First-principles data

At the r2SCAN level, the (010) face of orthorhombic Ru2Si (space group Pnma, #62) (8.0 Å film) shows a mean distance to the nearest neighbour of 2.408 Å, a distance between the film's outermost nuclei of 6.037 Å and a shortest distance between two atoms of 2.373 Å.

According to r2SCAN+SOC, a neutral vacant Sn site (site 2 of 3) in tetragonal Sn4AgIr3Sr2 (space group P-4m2, #115) (30-atom cell) has a density of states within about 0.4 eV of the Fermi level of 0.596 states/eV per atom.

At the AM05 level, monoclinic Sn2Ag2Ba3 (space group C2/m, #12) (remark: doubtful: it includes the strain energy of another functional's geometry) shows an energy of formation of -0.5 eV/atom.

According to PBEsol, a Lu-for-Ba substitution in cubic perovskite FeBaO3 (1 in 8) has a density of states within about 0.4 eV of the Fermi level of 0.267 states/eV per atom, a net spin moment of the cell of 28.14 μB and a largest spin moment on one atom of 2.811 μB.

According to HISS, the (010) surface of YNb2O6 (space group C2/m) (5.7 Å film) has a theoretical band gap of 0.0 eV.

At the r2SCAN+rVV10 level, the (010) face of monoclinic Ni3Te2Se4 (space group C2/m, #12) (3.7 Å film) shows a work function of 5.0 eV.

According to r2SCAN+SOC, a Mg-for-In substitution (site 2 of 5) in monoclinic GaIn5P4Sb2 (space group Cm, #8) (1 in 15) has a substitution energy of -0.1 eV.

At the r2SCAN level, tetragonal Ni2Ba3O6 (space group I4/mmm, #139) shows a density of states within about 0.4 eV of the Fermi level of 0.533 states/eV per atom, a spin polarisation near the Fermi level of 26.04 % and a largest spin moment on one atom of 0.954 μB.

At the optB88-vdW level, a 2D form of rhombohedral MoWTa2O11 (space group R3m, #160) (1 layer) shows a cleavage energy of 0.7 J/m2.

According to r2SCAN+rVV10, an Ir-for-Co substitution in tetragonal HfCo2Si2 (space group I4/mmm, #139) (1 in 10) has a substitution energy of -0.4 eV.

At the r2SCAN level, tetragonal AlZnMn2 (space group P4/mmm, #123) shows a lattice constant a of 3.848 Å, a lattice constant c of 3.680 Å, a density of 6.163 g/cm³, a mean distance to the nearest neighbour of 2.662 Å and a mean distance from Mn to its 12 nearest neighbours of 2.682 Å.

According to rVV10, a 2D form of monoclinic Sn3HfS5Se3 (space group Pm, #6) (2 layers) (remark: doubtful: the gap is so narrow that the bands may be inverted) has a hole mass (harmonic mean over directions) of 0.318 m_e.

At the PBEsol level, a neutral vacant O site (site 4 of 4) in orthorhombic Ti2NbSr3O9 (space group Cmmm, #65) (30-atom cell, from the pure elements) shows a defect formation energy of 6.2 eV.

According to vdW-DF-cx, a Te-for-Sb substitution in trigonal BaMg2SbBi (space group P3m1, #156) (1 in 9) (remark: doubtful: it includes the strain energy of another functional's geometry) has a substitution energy of 0.0 eV.

At the r2SCAN level, orthorhombic Zn3SSeTe (space group Imm2, #44) shows a theoretical band gap of 1.6 eV.

According to PBEsol, the (101) face of tetragonal AlRu5Ti4 (space group P4/mmm, #123) (6.0 Å film) has a work function of 3.7 eV.

According to HSE06, the (10-10) face of hexagonal Ir3RuLa2 (space group P63/mmc, #194) (4.7 Å film) has a density of states within about 0.2 eV of the Fermi level of 0.575 states/eV per atom.

According to HSE06, orthorhombic Ni7Mo (space group Amm2, #38) has a volume of 11 Å³/atom.

According to PBEsol+U, the (100) face of tetragonal AmOCl (space group P4/nmm, #129) (3.9 Å film) (remark: doubtful: the result may have an error that comes from the set-up or the analysis) has a largest spin moment on one atom of 5.198 μB.

At the HSE06 level, the (010) face of orthorhombic Ni5Fe (space group Cmmm, #65) (10.4 Å film) shows a theoretical band gap of 0.0 eV.

At the HSE06 level, the (010) face of monoclinic AuSrSbSe3 (space group P21/m, #11) (8.0 Å film) shows a theoretical smallest direct gap of 1.677 eV.

According to optB88-vdW, a Se-for-S substitution (site 1 of 4) in monoclinic Sn3TaS8 (space group P2/m, #10) (1 in 16) (remark: doubtful: it includes the strain energy of another functional's geometry) has a substitution energy of 0.3 eV.

At the r2SCAN+rVV10 level, cubic Ti3Sb shows a density of states within about 0.4 eV of the Fermi level of 1.403 states/eV per atom.

At the r2SCAN level, an Al-for-Sn substitution (site 2 of 2) in tetragonal ordered Sn0.25Si0.75 (space group P-4m2, #115) (16.7% Al) shows a lattice constant a of 3.995 Å, a lattice constant c of 17.36 Å, a mean distance from the doped site to its 4 nearest neighbours of 2.464 Å and a change in volume per atom of -1.452 %.

At the PBEsol level, As substituting for Se in CeSeH (space group P63/mmc) (1 in 8) shows a lattice constant a of 3.954 Å, a lattice constant c of 7.709 Å, a mean distance from the doped site to its 12 nearest neighbours of 2.976 Å and a change in volume per atom of -0.637 %.

According to r2SCAN+D3(BJ), orthorhombic In7GeN6As2 (space group Pmm2, #25) (far pair) (remark: doubtful) has an interaction energy of the pair (negative for attraction) of 0.242 eV.

According to HSE06, trigonal ordered Cd0.5Zn0.5Se0.875Te0.125 (space group P3m1, #156) has a theoretical widest gap near the Fermi level of 0.715 eV and a theoretical gap between filled and empty levels of 0.715 eV.

At the HSE12s level, the (100) surface of HgC4N2H4Br2 (space group C2/m) (17.9 Å film) shows a theoretical smallest direct gap of 3.413 eV.

According to HSE06, monoclinic Au3CuRb4O8 (space group Cm, #8) has a density of 5.399 g/cm³, a mean distance to the nearest neighbour of 2.145 Å, a lattice constant a of 9.647 Å, a lattice constant b of 11.74 Å, a lattice constant c of 6.564 Å and a β of the conventional cell of 111.6 °.

At the vdW-DF-cx level, a neutral vacant Sn site in rhombohedral SnY2N (space group R-3m, #166) (28-atom cell, from the pure elements) (remark: doubtful: it includes the strain energy of another functional's geometry) shows a defect formation energy of 2.5 eV.

At the r2SCAN+D3(BJ) level, a neutral In vacancy in InGa3Se4 (space group Pmm2) (32-atom cell, from the pure elements) (remark: doubtful: it includes the strain energy of another functional's geometry) shows a defect formation energy of 2.5 eV.

At the vdW-DF2 level, the (10-10) face of hexagonal Ga3RhY2 (space group P63/mmc, #194) (14.2 Å film) shows a work function of 3.5 eV.